When a single Si adatom on Zr(0001) is calculated with DFT (PBEsol) (remark: the same calculation in r2SCAN+rVV10 missed its lab check on barriers; probably depends on the cell's size), the Ea (exchange mechanism, adatom with surface atom) is 0.614 eV.
We ran DFT (PBEsol) on a single Mo adatom on the Mo_0.75Ir_0.25 surface alloy on Mo(110) (alloyed in the top layer only) (remark: not checked against measurements; the added element's arrangement is assumed) and found that its Ea (exchange mechanism, adatom with surface atom) is 1.661 eV.
When a single Mo adatom on Co(0001) with Ag in a quarter of its top layer is calculated with r2SCAN+rVV10 (remark: not checked against measurements; functionals disagree on its spin; the added element's arrangement is assumed), the Ea (exchange mechanism, adatom with surface atom) is 1.135 eV.
We ran r2SCAN+rVV10 on a single cobalt adatom on Ta(110) whose surface layer is a quarter Si (remark: not checked against measurements; the adatom is metastable, as it's lower once it enters or rearranges the surface; a lower route may have been missed; probably depends on the cell's size; the added element's arrangement is assumed) and found that its Ea (exchange mechanism, adatom with surface atom) is 0.782 eV.
When an adsorbed Ta monomer on Au(111) stretched biaxially by 3% is calculated with r2SCAN+rVV10 (remark: not checked against measurements; a lower site may have been missed; the adatom is metastable, as it's lower once it enters or rearranges the surface), the Ea (exchange mechanism, adatom with surface atom) is 0.015 eV.